Calculated properties

r²SCAN+rVV10 predicts that the reaction Hf(OiPr)2* + iPrOH(g) → Hf(OiPr)3* + H* (on O) at a top Hf atom (originally bonded to 6 O) on bare monoclinic HfO2(-111) (1.31 nm² cell) (remark: not checked against measurements; a state may be metastable; crowded by its periodic images) has a reaction energy of ligand uptake of -0.57 eV.